First-principles data

According to MACE-MPA-0 (machine-learned potential), ordered LaCuAl2.5Ga0.5 (Amm2, No. 38) has an isotropic aggregate V_S of 3.152 km s⁻¹ and a Debye temperature from elastic constants of 385.1 K.

According to PBEsol, ordered In1.25Ga0.25Al0.5O3 (P1, No. 1) has an isotropic aggregate V_S of 3.357 km s⁻¹ and a Debye temperature from elastic constants of 495.7 K.

According to MACE-MPA-0+D3(BJ) (machine-learned potential), ordered LiTlS0.5TeSe0.5 (C2, No. 5) has an isotropic aggregate V_S of 1.311 km s⁻¹ and a Debye temperature from elastic constants of 144.1 K.

At the PBEsol level, Au2SiBi2 (P21/m, No. 11) shows an isotropic aggregate V_S of 0.943 km s⁻¹ and a Debye temperature from elastic constants of 110.4 K.